Q: What does r2SCAN meta-GGA give for Cu₃(P₂O₇)₂ (P1̄)?
A: The Bader volume averaged over Cu sites is 9.3 Å3, the Bader volume averaged over P sites is 2.8 Å3 and the Bader volume averaged over O sites is 14.4 Å3.

Q: What does r2SCAN meta-GGA give for Ni₃S₄ (trinickel tetrasulfide) (Fd3̄m)?
A: The Bader volume averaged over Ni sites is 10.3 Å3 and the Bader volume averaged over S sites is 18.4 Å3.